Simulation summary

ZB GaAs, As antisite on the Ga site next to Mg incorporated on the Ga sublattice (AsGa–MgGa), charge +1, atom: As with 3 Ga at 2.42 to 2.43 Å and 1 Mg at 2.53 Å, 2.5 Å from the defect; r2SCAN ΔSCF (remark: such values missed their lab check; one k-point can split like atoms by about 0.3 eV); As 3d core-level shift relative to the perfect crystal: -0.32 eV; initial-state contribution to the As 3d core-level shift relative to the perfect crystal: -0.38 eV; final-state relaxation contribution to the As 3d BE shift from the perfect-lattice value: 0.06 eV
Al2O3 on As-terminated In0.5Ga0.5As(001), As atom (bonded to 1 Ga at 2.42 Å, 1 Al at 2.47 Å and 1 In at 2.66 Å; 5.5 Å from the defect's centre; 1.0 Å into the In0.5Ga0.5As from the interface) at a regular As-As bond with added 2 H (charge 0; 1.2 Å into the In0.5Ga0.5As from the interface) in a stack; PBEsol ΔSCF on HSE06 geometries (remark: atoms' shifts narrowly missed their lab check; one small model of the interface; the alloy is an ordered stand-in; atoms move off their sites); As 3d core-level shift relative to the same atom in the defect-free structure: 0.21 eV; As 3d initial-state shift referenced to the same atom without the defect: 0.13 eV; final-state relaxation contribution to the As 3d BE shift vs. the same atom with no defect: 0.08 eV
sphalerite-type CdTe, As incorporated on the Te sublattice next to As incorporated on the Te sublattice (AsTe–AsTe), charge +2, atom: As with 1 As at 2.45 Å and 3 Cd at 2.58 to 2.68 Å, part of the defect; PBEsol ΔSCF on r2SCAN geometries (remark: such values missed their lab check); As 3d core-level binding energy shift relative to substitutional As on the Te site in charge state -1: 1.41 eV
commensurately strained Al₀.₂₅Ga₀.₇₅As on (001) GaAs, As atom (bonded to 1 Al at 2.43 Å and 3 Ga at 2.45 to 2.46 Å; 4.0 Å from the defect's centre; 4.9 Å into the Al0.25Ga0.75As from the interface) at Ga on As's site (charge 0; spin moment 2 μB; 4.9 Å into the Al0.25Ga0.75As from the interface) in a stack; PBEsol ΔSCF on HSE06 geometries (remark: atoms' shifts narrowly missed their lab check; one small model of the interface; the alloy is an ordered stand-in; the mean of any spin-split line; includes this model's interface dipole); As 3d XPS peak shift towards higher binding energy from the mean peak position inside defect-free GaAs: -0.21 eV
diamond-cubic Ge, As at a substitutional site next to S at a substitutional site (AsGe–SGe), at the measured lattice, charge +1, atom: As with 3 Ge at 2.45 Å, part of the defect; r2SCAN ΔSCF (remark: such values missed their lab check; one k-point can split like atoms by about 0.3 eV); As 3d core-level binding energy shift relative to substitutional As on the Ge site in charge state +1: -0.92 eV; initial-state As 3d binding-energy shift with respect to the As_Ge defect with charge +1: -1.02 eV; As 3d XPS shift due to final-state effects (referenced to arsenic substituting for germanium in the +1 charge state): 0.10 eV
zinc-blende AlAs, C incorporated on the As sublattice next to a H interstitial defect (C_As–Hᵢ), charge -2, atom: As with 4 Al at 2.44 to 2.74 Å, 3.8 Å from the defect; HSE06 ΔSCF on r2SCAN geometries (remark: such values missed their lab check; one k-point can split like atoms by about 0.3 eV); As 3d core-level shift relative to the perfect crystal: -0.89 eV
CuAu-I ordered GaInAs₂, Sn incorporated on the In sublattice next to a vacant Ga site (SnIn–VGa), In and Ga in alternate (001) planes (the real alloy is mostly random), charge -2, atom: As with 1 Ga at 2.47 Å, 1 Sn at 2.59 Å and 1 In at 2.62 Å, 2.3 Å from the defect; PBEsol ΔSCF on r2SCAN geometries (remark: such values missed their lab check; one k-point can split like atoms by about 0.3 eV); As 3d core-level shift relative to the perfect crystal: -0.55 eV
Al₂O₃/GaAs(001) stack (As-terminated substrate), As atom (bonded to 2 Ga at 2.48 to 2.54 Å and 1 As at 2.48 Å; 0.0 Å from the defect's centre; 1.2 Å into the GaAs from the interface) at an As dangling bond (backed by two Ga and one As) (charge -1; 1.2 Å into the GaAs from the interface) in a stack; PBEsol ΔSCF on HSE06 geometries (remark: atoms' shifts narrowly missed their lab check; one small model of the interface); As 3d core-level shift relative to the same atom in the defect-free structure: -1.13 eV; As 3d initial-state shift referenced to the same atom without the defect: -0.98 eV; final-state relaxation contribution to the As 3d BE shift vs. the same atom with no defect: -0.15 eV